{"formula": "Y-doped polar orthorhombic HfO2 (Pca2₁) with Y on 12.5% of cation sites and charge-compensating vacancies on 3.12% of O sites", "case": "on a (111) polar-phase template at 0% epitaxial strain, in its own energetically favored orientation, one Hf28Y4O62 quasirandom configuration", "xc": "DFT-r2SCAN", "remark": "not checked against measurements", "min(apc, bpc, cpc) [angstrom]": 5.078, "middle pseudocubic lattice parameter [angstrom]": 5.127, "pseudocubic long-axis length [angstrom]": 5.252}
{"formula": "diamond (C)", "case": "sulfur at a substitutional site paired with aluminum at a substitutional site (S_C–Al_C), charge 0, spin 1/2, about Cs symmetry, nucleus: Al with 6 C at 1.74 to 2.33 Å and 1 S at 2.01 Å, part of the defect, 2.01 Å from the atom with the most spin", "xc": "DFT-HSE06", "²⁷Al CQ [MHz]": 29.8, "EFG asymmetry (Vxx − Vyy)/Vzz": 0.01, "spin-up minus spin-down electron count in the atom's Voronoi cell [electrons]": 0.003, "p-projected spin magnetization within the atom's PAW sphere [electrons]": -0.003, "atomic d spin population ρd (PAW sphere) [electrons]": 0.003}
{"formula": "non-passivated (11-20) surface of 4H-SiC", "case": "Cl atom (in BCl2; bonded to B) of reacted BCl3 (split into BCl2 (on C and Si) and Cl (on Si)), θ = 0.93 nm⁻²", "xc": "HSE06 ΔSCF on r2SCAN+rVV10 geometries", "remark": "its lab check passed, but had no case like this; other products may be lower; less sure, as electrons probably drifted into a level that the hole pulls down", "EB(Cl 2p3/2) (adsorbate-free surface E_vac = 0, calibrated to one experimental line) [eV]": 205.68}
{"formula": "wurtzite AlN", "case": "rhenium replacing aluminum (Re_Al), μ_tot(q = 0) = 0 μB, μ_tot(q = -1) = 1 μB, q = -1 in a metastable atomic configuration", "xc": "HISS", "configuration-coordinate difference ΔQ between the q = 0 and q = -1 equilibrium geometries [amu^½ Å]": 1.47, "max. atomic displacement, 0/-1 [angstrom]": 0.13}
{"formula": "cuprite Cu2O", "case": "vacant copper site paired with zinc replacing copper (Va_Cu–Zn_Cu), charge 0, atom: Cu with 2 O at 1.85 to 1.86 Å, 2.7 Å from the defect", "xc": "HSE06 ΔSCF on r2SCAN geometries", "remark": "such values missed their lab check, which had only other elements", "Cu 2p core-level binding energy shift from the defect-free crystal [eV]": 0.16}
{"formula": "MoO2Br2* + B* → MoO2Br* + BBr* on Mo(321) (16.2 B/nm² precoverage)", "case": "periodic surface cell of 1.11 square nanometres", "xc": "optB88-vdW//rev-vdW-DF2", "remark": "the same calculation in rev-vdW-DF2 missed its lab check on clean surfaces' barriers; the search may have missed a lower arrangement of the layer", "transition-state energy relative to that on the clean surface, both referenced to the gas phase [eV]": 2.69}
{"formula": "Ni substituting for one Ti atom 4.2 Å beneath the Si-terminated (021) surface of C49-TiSi2", "case": "a < c < b setting", "xc": "r2SCAN+rVV10 on rescaled rev-vdW-DF2 geometries", "remark": "the same calculation in rev-vdW-DF2 missed its lab check on pure metals; the real surface would probably be partly covered by its own adatoms", "formation energy of substitutional Ni with respect to elemental solid Ti and ferromagnetic bulk Ni [eV]": 2.81, "solute segregation energy (zero at the corresponding site 4.5 Å deep, negative where this site is more stable) [eV]": 0.10}
{"formula": "cadmium telluride CdTe", "sg": "F-43m", "case": "(110) biaxial tension, equal in-plane strains, zero out-of-plane normal stress", "xc": "DFT-r2SCAN", "remark": "not checked against measurements; approximate; only a few wavevectors were tested", "Cauchy stress at the first lattice instability (soft-phonon type) [GPa]": 6.01, "biaxial engineering strain at first instability [%]": 11.8}
{"formula": "monoclinic ZrO2", "sg": "P21/c", "case": "hafnium replacing zirconium paired with carbon replacing oxygen (Hf_Zr–C_O), q = +4, 3-coordinate O site, point group C1", "xc": "RPBE at r2SCAN's lattice", "remark": "the structure may be metastable in r2SCAN", "average distance between the defect C atom and 2 neighboring O atoms [angstrom]": 1.322}
{"formula": "Ru", "sg": "P63/mmc", "case": "freestanding 0.68 nm (11-20) film, 5 atomic layers thick, top surface covered by an ordered nitrogen overlayer at 5 atoms nm⁻²", "xc": "RPBE on rescaled r2SCAN geometries", "remark": "this method missed its lab check on elements' work functions", "WF (avg. of top and bottom faces) [eV]": 4.55}
{"formula": "chlorine-passivated (2×1) reconstruction of the germanium (001) surface, outside the reaction site", "case": "reaction SiH3Cl(g) → SiH3* + Cl* (dissociative adsorption) at the two atoms of one dimer (bare Ge and bare Ge), 2.56 nm² simulation cell", "xc": "transition-state theory on HSE06-D3(BJ)//r2SCAN+rVV10", "remark": "r2SCAN+rVV10 missed its lab check on barriers", "log10 of the rate in s⁻¹ per unoccupied site for gas-phase reactant at 1 Torr crossing the barrier at 300 °C": 3.1, "log10 of the rate in s⁻¹ per unoccupied site for gas-phase reactant at 1 Torr crossing the barrier at 400 °C": 2.9, "log10 of the rate in s⁻¹ per unoccupied site for gas-phase reactant at 1 Torr crossing the barrier at 500 °C": 2.8, "base-10 logarithm of the rate constant (s⁻¹) at 300 °C, with the adsorbed state as the initial state": 6.9, "base-10 logarithm of the rate constant (s⁻¹) at 400 °C, with the adsorbed state as the initial state": 7.6, "base-10 logarithm of the rate constant (s⁻¹) at 500 °C, with the adsorbed state as the initial state": 8.2}
{"formula": "indium zinc oxide (amorphous, 2 In per 1 Zn)", "case": "O atom (neighbours Zn at 1.90 Å (which has 4 O), Zn at 2.08 Å (4 O), In at 2.17 Å (5 O), In at 2.47 Å (5 O); 2.8 Å from the defect) at interstitial H (charge -1; as H on metal; nearest metals In at 1.9 Å, In at 2.0 Å, Zn at 2.9 Å, In at 3.1 Å and In at 3.1 Å)", "xc": "HSE06 ΔSCF on r2SCAN geometries", "remark": "not checked against measurements; a learned potential made the glass; usually not the lowest form at this charge; without the cell's charged background, about 0.2 eV higher per unit of positive charge", "O 1s XPS binding energy shift vs. the mean over O atoms in the defect-free film [eV]": -0.75}
{"formula": "a shorted capacitor of monoclinic (P21/c) ZrO2 (001) between Pt(110) electrodes", "case": "8 cation planes thick, clamped to the polar phase's lattice, twofold axis a along the polar phase's long axis, fcc Pt strained to fit the film, abrupt single-domain model, at the wider of its two interfaces", "xc": "r2SCAN+rVV10", "remark": "not checked against measurements; the electrode is strained by up to 5.3%; an electrode reconstructed; the film reconstructed here", "out-of-plane separation Δz between the film's outermost cations and the electrode's terminating plane [angstrom]": 2.66, "rumpling of the electrode's first atomic plane [angstrom]": 1.32, "area-normalized Bader charge of the adjacent half-electrode [e/nm²]": -0.49, "average net charge on the film's outermost oxygen atoms from Bader analysis [e]": -1.16, "height of the film's outermost O atom relative to its last cation plane [angstrom]": 1.27}
{"formula": "zero-bias junction of FE HfO2(001) (Pca2_1) with Ti-terminated TiN(111) on both sides", "case": "8 cation planes thick, rock-salt TiN strained to fit the film, abrupt single-domain model, polarization counted from cubic fluorite, with 1/2 O removed and 1/2 F added for each outermost cation at its top interface, polarized away from the top interface", "xc": "PBEsol with a finer k-mesh on r2SCAN+rVV10 geometries", "remark": "the same calculation in HSE06 missed its lab check", "electron barrier height for polarization directed away from the interface [eV]": 1.12, "n-type SBH (polarization into the interface) [eV]": 1.10, "EF − EV at the interface that the polarisation points away from [eV]": 3.27, "hole barrier height for polarization directed toward the interface [eV]": 3.29}
{"formula": "F-covered bixbyite Y2O3(111) with 3.1 F atoms per nm²", "case": "reaction Y(NMe2)* + F* + Ga(NMe2)3(g) → Y(NMe2)2* + GaF(NMe2)2(g) at a top Y atom (originally bonded to 3 O and 3 F), in-plane supercell area: 1.94 nm2", "xc": "rev-vdW-DF2//r2SCAN+rVV10", "remark": "not checked against measurements; a state may be metastable", "ΔE of ligand uptake [eV]": 1.40}
{"formula": "initially adsorbate-free TiN(100) slab with H added at an areal density of 8.4 nm⁻²", "case": "recoil ejection of TiH from the surface, centre-of-mass kick of 8.8 eV on TiH along the outward normal, anchored by 4 Ti-N and 1 Ti-H bonds, Ti lying 2.78 Å under the highest atom, 0.71 nm² cell, 0 K, one trajectory", "xc": "r2SCAN molecular dynamics", "spin magnetic moment within the atom-centered spheres of the TiH at 108.99 fs into the trajectory [Bohr magnetons]": 2.08, "spin magnetic moment within the atom-centered spheres of the TiH at 138.99 fs into the trajectory [Bohr magnetons]": 2.09, "spin magnetic moment within the atom-centered spheres of the TiH at 174.99 fs into the trajectory [Bohr magnetons]": 2.10, "spin magnetic moment within the atom-centered spheres of the TiH at 216.99 fs into the trajectory [Bohr magnetons]": 2.09}